{"compound": "(2×2) reconstruction of clean GaAs(111)A", "system": "reaction Si2H6(g) → SiH3* + SiH3* (dissociative adsorption; SiH3 goes to the Ga atom and SiH3 to the As atom) at two bonded surface atoms (bare Ga and bare As), surface supercell of 1.66 nm²", "method": "transition-state theory on HSE06-D3(BJ)//r²SCAN+rVV10", "remark": "r2SCAN+rVV10 missed its lab check on barriers", "log10 of the rate of crossing the barrier in s⁻¹ (from the gas at 1 Torr, per free site, 400 °C)": -6.2, "log10 of the rate of crossing the barrier in s⁻¹ (from the gas at 1 Torr, per free site, 550 °C)": -4.8, "log10 of the rate of crossing the barrier in s⁻¹ (from the gas at 1 Torr, per free site, 700 °C)": -3.7, "log10 of the rate constant of crossing the barrier in s⁻¹ (from the adsorbed state, 400 °C)": 0.1, "log10 of the rate constant of crossing the barrier in s⁻¹ (from the adsorbed state, 550 °C)": 2.2, "log10 of the rate constant of crossing the barrier in s⁻¹ (from the adsorbed state, 700 °C)": 3.7}
{"compound": "reaction Ir(acac)(CO)2* → Ir(CH3C(O)CC(CH3)O)(CO)2* + H* on Ir(211) precovered with 5.5 H per nm²", "system": "1.82 nm² cell, acac: acetylacetonate", "method": "rev-vdW-DF2", "remark": "this method missed its lab check on clean surfaces' barriers; an adsorbed state may be short-lived; the barrier may be far too high, as the path may not begin at the reactant's lowest pose", "activation barrier from the adsorbed reactant [eV]": 0.70}
{"compound": "a-InZnO (In:Zn = 1:5)", "system": "O atom (neighbours Zn at 1.96 Å (which has 4 O), Zn at 1.99 Å (4 O), In at 2.12 Å (5 O), Zn at 2.19 Å (5 O)), defect-free, quenched sample 1, rearranged to a lower-energy structure, broadened by 1 eV, energy axis aligned to the experimental ZnO peak", "method": "LAK with a full core hole on r²SCAN geometries", "remark": "such values missed their lab check; a learned potential made the glass", "onset of the O K-edge absorption (where the cross-section reaches 0.25 Mb) [eV]": 531.40, "centroid of the O K-edge absorption (over 528 to 548 eV) [eV]": 538.28, "peak energy of the O K-edge absorption (1st of 3 peaks) [eV]": 534.0, "peak energy of the O K-edge absorption (2nd of 3 peaks) [eV]": 538.1, "peak energy of the O K-edge absorption (3rd of 3 peaks) [eV]": 546.9}
{"compound": "beta-Ga2O3", "space_group": "C2/m", "system": "Ge on Ga's site next to interstitial O, charge 0, spin 1/2, on the Ga site with 4 O at a mean 1.84 Å, about C1 symmetry, nucleus: Ga with 6 O at 1.93 to 2.07 Å, 2.89 Å from the atom with the most spin", "method": "HSE06 hybrid DFT", "remark": "this charge is never the stable one; the isotropic part lacks core polarization", "principal ⁶⁹Ga hyperfine value (smallest in size) [MHz]": -23.1, "principal ⁶⁹Ga hyperfine value (middle in size) [MHz]": -23.6, "principal ⁶⁹Ga hyperfine value (largest in size) [MHz]": -25.0}